First-principles data

At the r²SCAN+rVV10 level, a Ru(0001) coating on ZrO₂(210) (polar orthorhombic hafnia structure) (remark: this method failed a lab check: a work of adhesion's change between two substrates) shows a work of interfacial separation per unit area of 1.34 J m⁻², a metal–substrate work of adhesion Wa (not exceeding 2σ_metal) of 1.34 J m⁻² and an equilibrium contact angle of 126 °.